Crystal; Theory; Result
pyroxene-type BiGaO3(001) on cubic LaAlO3(100); r2SCAN+rVV10; "W_sep 1.70 J m-2; minimum distance across the interface d_min 1.94 angstrom; dipole potential step across the interface 1.52 eV"
I4/mmm BaO2(001) on P-6m2 GaSe(0001); r2SCAN+rVV10; "W_sep 0.321 J m-2; minimum distance across the interface d_min 3.00 angstrom; dipole potential step across the interface -0.282 eV"
cubic V3Sn(110) on fcc Cu(110), lattice match 2; r2SCAN+rVV10; "W_sep 4.25 J m-2; minimum distance across the interface d_min 2.30 angstrom; work function of the film minus that of the substrate -0.622 eV"
Pnma Sr3GeO(100) on Pm-3m BaZrO3(110); r2SCAN+rVV10; "W_sep 0.786 J m-2; minimum distance across the interface d_min 2.33 angstrom; dipole potential step across the interface -0.376 eV"
tetragonal ZnGeP2(110) on cubic Si(110); r2SCAN+rVV10; "W_sep 2.76 J m-2; minimum distance across the interface d_min 2.26 angstrom; dipole potential step across the interface -0.0672 eV"
tetragonal AlInAs2(100) [zincblende (110)] on tetragonal Bi2O2Te(103); r2SCAN+rVV10; "W_sep 0.825 J m-2; minimum distance across the interface d_min 1.76 angstrom; dipole potential step across the interface 0.591 eV"
hexagonal CdS(10-10) on tetragonal La2O2Te(101); r2SCAN+rVV10; "W_sep 0.905 J m-2; minimum distance across the interface d_min 2.23 angstrom; dipole potential step across the interface 2.38 eV"
body-centered tetragonal In(110) on hexagonal TaSi2(10-10), lattice match 2; r2SCAN+rVV10; "W_sep 2.06 J m-2; minimum distance across the interface d_min 2.86 angstrom; work function of the film minus that of the substrate 0.0920 eV"